Computed values

At the r2SCAN level, indium at the Σ17 (410)[001] symmetric tilt boundary in face-centered cubic copper (on a Cu site at a distance of 2.7 Å from the grain boundary plane, 1 solute atom per 0.79 nm² of boundary) (remark: this method missed its lab check) shows a segregation energy from a substitutional site in bulk Cu (negative if bound) of -0.18 eV.